Calculated properties

The (100) surface of HfAu5 (C2/m) (8.8 Å film) was studied in PBEsol, where its electronic density of states near the Fermi level (within about 0.2 eV) equals 0.526 states/eV per atom.

La2 Sb1(101) (P4/nmm, No. 129) (d_slab = 8.2 Å) was studied in LDA, where its electronic density of states near the Fermi level (within about 0.2 eV) equals 1.332 states/eV per atom.

Within HSE06, Ru3 Ta1(0001) (R3̄m, No. 166) (d_slab = 8.8 Å) is found to have an electronic density of states near the Fermi level (within about 0.2 eV) of 0.701 states/eV per atom.

Within HISS, Ca3 Y1(101) (P4/nmm, No. 129) (d_slab = 11.1 Å) is found to have an electronic density of states near the Fermi level (within about 0.2 eV) of 1.032 states/eV per atom.

L10 CoNi(110) (d_slab = 8.6 Å) was studied in r2SCAN, where its electronic density of states near the Fermi level (within about 0.2 eV) equals 0.819 states/eV per atom, its spin polarisation near the Fermi level equals -67.50 % and its largest single-site spin moment (m_max) equals 2.108 Bohr magnetons.

tetragonal TaNi₃ was studied in r2SCAN, where its electronic density of states near the Fermi level (within about 0.2 eV) equals 0.364 states/eV per atom and its mean carrier speed at the Fermi energy equals 4.521 10⁵ m/s.

Ga2 Mn1 Rh3(112̄0) (P3̄m1, No. 164) (d_slab = 4.2 Å) was studied in HSEsol, where its electronic density of states near the Fermi level (within about 0.2 eV) equals 0.349 states/eV per atom, its spin polarisation near the Fermi level equals -15.87 % and its largest single-site spin moment (m_max) equals 4.281 Bohr magnetons.

Hf5Fe4Pd (P4/mmm) was studied in HSE06, where its electronic density of states near the Fermi level (within about 0.2 eV) equals 0.191 states/eV per atom.